DFT results

compound  case  method  remark  result
gas-phase dissociative electron attachment e⁻ + Ge(SiMe3)Cl3 → GeCl3⁻ + SiMe3  -  B2GP-PLYP-D3(BJ)//ωB97X-D3(BJ)  not checked against measurements  0 K thermochemical threshold energy -0.33 eV
aqueous conversion of [NbO(C4H4O6)(OH)2]⁻ (distorted octahedral, singlet, ligand bound by 1 alcohol OH and 2 carboxyl O, protonated at alcohol O and coordinated alcohol O) to [NbO(C4H4O6)(OH)2]⁻ (octahedral, singlet, ligand bound by 1 alcohol O and 2 carboxyl O, protonated at alcohol O and carboxyl O)  ligand, in any protonation state: L-tartrate  ωB97M-V/SMD//B3LYP-D4 with no outer waters  not checked against measurements  standard Gibbs energy change at 25 °C 0.0 kJ/mol
equilibrium in water between reactants [WO2Cl(OH)2(H2O)]⁻ + Cl⁻ + H⁺ and products [WO2Cl2(OH)(H2O)]⁻ + H2O  -  ωB97M-V/SMD//B3LYP-D4 with 12 explicit outer waters  not checked against measurements, and ωB97M-V/SMD's mean absolute error on binding constants is 1.8 log units  decimal logarithm of the equilibrium constant K at 25 °C -3.8; standard reaction Gibbs energy at 25 °C 22.0 kJ/mol
the gas-phase ligand exchange HfI4 + BH3 → HfHI3 + BH2I  -  CCSD(T)//ωB97X-D3(BJ)  not checked against measurements  ΔH of reaction at 298 K 120.1 kJ/mol